Calculated properties

Crystal  Symmetry  System  Method  Remark  Result  observed
TiTa2C3(001)  Immm  4.7 Å thin film  r²SCAN  -  N(E) within ~0.2 eV of EF 0.645 states/eV per atom  -
HfZrS2Se2  P2/m  sheet, 1 layer  LDA  -  ionization energy 5.96 eV  -
3R-MoSSe  -  free-standing 2D crystal, 4-layer-thick film  PBE+D3(BJ)  doubtful  ionization energy 3.60 eV  -
AlGa2Sc3N6  Cm  -  WC  -  directional harmonic mean hole mass ⟨1/mh*⟩⁻¹ 0.756 mₑ  -
BiCdO2Cl  P21/m  free-standing 2D crystal, 2-layer-thick film  PBE+D3  -  energy of cleavage 0.94 J m-2  -
wurtzite gallium monoarsenide(11-20)  P63mc  6.1 Å thin film  r²SCAN  -  theoretical Eg (direct) 1.633 eV  bulk GaAs (cubic, F-43m): band gap 1.42 eV (direct)
AlIn3P2As2  R3m  Ge_{As} (next to 3 Al and 1 In), with 25% germanium  revPBE+D3(BJ)  -  theoretical ε(lowest unoccupied) − ε(highest occupied) 0.000 eV  -
Mo3GeSi5  Fmm2  -  r²SCAN  -  N(E) within ~0.4 eV of EF 0.103 states/eV per atom  -